4H-carborundum, sulfur–scandium defect pair (S_C–Sc_Si), ground-state configuration in each charge state
functional: HSE06
remark: not checked against measurements
minimum principal component of the elastic dipole tensor, charge state +1, Fermi level at the valence band maximum (positive for expansion): 10.4 eV
middle principal elastic dipole moment at charge +1, Fermi level at VBM (sign convention: positive expands the crystal): 33.8 eV
largest principal elastic dipole component, q = +1, Fermi level referenced to and set at the VBM (positive sign for lattice dilation): 33.8 eV

alpha-Al2O3 [R-3c], La on Al's site next to interstitial H, in its lowest form at each charge
functional: DD-r2SCAN
remark: not checked against measurements
minimum principal component of the elastic dipole tensor, charge state -1, Fermi level at the valence band maximum (positive for expansion): 14.9 eV
middle principal elastic dipole moment at charge -1, Fermi level at VBM (sign convention: positive expands the crystal): 47.6 eV
largest principal elastic dipole component, q = -1, Fermi level referenced to and set at the VBM (positive sign for lattice dilation): 61.9 eV

monoclinic HfO2 [P21/c], Ba on Hf's site next to S on O's site, in its lowest form at each charge
functional: HSE06
remark: not checked against measurements
minimum principal component of the elastic dipole tensor, charge state +2, Fermi level at the valence band maximum (positive for expansion): 19.9 eV
middle principal elastic dipole moment at charge +2, Fermi level at VBM (sign convention: positive expands the crystal): 28.9 eV
largest principal elastic dipole component, q = +2, Fermi level referenced to and set at the VBM (positive sign for lattice dilation): 37.8 eV

diamond (carbon), oxygen–vacancy defect pair (O_C–V_C), ground-state configuration in each charge state
functional: HSE06
lowest principal value of the force dipole tensor at defect charge q = 0 (positive when it dilates the crystal): -1.3 eV
middle principal value of the elastic dipole tensor Pij at q = 0 (positive = expands the crystal): -1.3 eV
highest principal component of the elastic dipole tensor, P_max (charge state 0, positive for expansion of the host): 6.8 eV

hexagonal gallium mononitride, aluminum–nitrogen defect pair (Al_Ga–N_i), ground-state configuration in each charge state
functional: r²SCAN
remark: not checked against measurements
lowest principal value of the force dipole tensor at defect charge q = 0 (positive when it dilates the crystal): 6.5 eV
middle principal value of the elastic dipole tensor Pij at q = 0 (positive = expands the crystal): 9.8 eV
highest principal component of the elastic dipole tensor, P_max (charge state 0, positive for expansion of the host): 16.5 eV

HfZrO4 [Pc], Y on Hf's site next to Y on Zr's site, an ordered alloy, in its lowest form at each charge
functional: r²SCAN
remark: not checked against measurements
lowest principal value of the force dipole tensor at defect charge q = 0 (positive when it dilates the crystal): 13.9 eV
middle principal value of the elastic dipole tensor Pij at q = 0 (positive = expands the crystal): 28.1 eV
highest principal component of the elastic dipole tensor, P_max (charge state 0, positive for expansion of the host): 31.1 eV

B4 zinc monoxide, sodium–sulfur defect pair (Na_Zn–S_O), ground-state configuration in each charge state
functional: DD-r2SCAN
remark: the pair may not be bound; not checked against measurements
minimum principal component of the elastic dipole tensor, charge state -1, Fermi level at the valence band maximum (positive for expansion): 13.2 eV
middle principal elastic dipole moment at charge -1, Fermi level at VBM (sign convention: positive expands the crystal): 15.5 eV
largest principal elastic dipole component, q = -1, Fermi level referenced to and set at the VBM (positive sign for lattice dilation): 15.5 eV

diamond cubic elemental silicon [Fd-3m, cubic], aluminum–vacancy defect pair (Al_Si–V_Si), ground-state configuration in each charge state
functional: HSE06
minimum principal component of the elastic dipole tensor, charge state +1, Fermi level at the valence band maximum (positive for expansion): -8.2 eV
middle principal elastic dipole moment at charge +1, Fermi level at VBM (sign convention: positive expands the crystal): -3.1 eV
largest principal elastic dipole component, q = +1, Fermi level referenced to and set at the VBM (positive sign for lattice dilation): -3.1 eV